Formula, Symmetry, Method, Mixing energy relative to HgZn2SSe2 and HgZn2STe2 in the P3m1 structure [meV/atom]
Hg2Zn4S2TeSe3, No. 8, DFT-PBEsol, 0.789